Simulation summary

ordered Ge0.7Si0.3 in R3m, no. 160, neutral germanium vacancy (site 5 of 7), 30-atom cell, Si-rich; DFT-PBEsol (remark: doubtful); ΔE_f 2.31 eV
IrNi2Cu2Al5 in Cm, no. 8; WC; calculated band gap E_g 0.00 eV
Sc2Nb2AlGa3Sb4 in Cm; DFT-PBE (remark: doubtful: it includes the strain energy of another functional's geometry); formation enthalpy -0.25 eV per atom
MoSSe in P-3m1; HSE06@PBE; calculated lowest direct band-gap energy E_dir 2.209 eV
GeC3 in P-4m2; PET-OMAD-S (machine-learned potential); mean atomic volume 8.5 Å^3/atom
SrBiS2F in P4/nmm, no. 129, two-dimensional crystal, 2 layers; optB88-vdW; energy of cleavage 0.60 J m⁻²
niobium(IV) selenide in P63/mmc, no. 194, neutral hydrogen at an interstitial site, 24-atom cell, Nb-rich; DFT (LDA) (remark: doubtful: it includes the strain energy of another functional's geometry); ΔE_f -1.04 eV
ZrTaN2(010) slab in C2/m, no. 12, 4.6 Å film; DFT-r2SCAN (remark: doubtful: it includes the strain energy of another functional's geometry); γ_surf 2.46 J m⁻²
scheelite-type PbWO4 in I41/a, (001) surface, 11.9 Å film; WC; EA 4.05 eV
TaW2N3 in P-6m2, no. 187, neutral tungsten vacancy, 24-atom cell; DFT (LDA); density of states within about 0.4 eV of the Fermi energy 0.251 states/eV per atom
NbWSe3Te in P3m1, no. 156, substitutional tantalum on the niobium site, 1 in 4; rev-vdW-DF2 (remark: doubtful: it includes the strain energy of another functional's geometry); ΔE_sub 0.18 eV
VPtNi in Pmmm, no. 47, neutral vanadium vacancy (next to 2 Ni, 8 Pt and 2 V), 36-atom cell; DFT-r2SCAN; density of states within about 0.4 eV of the Fermi energy 0.841 states/eV per atom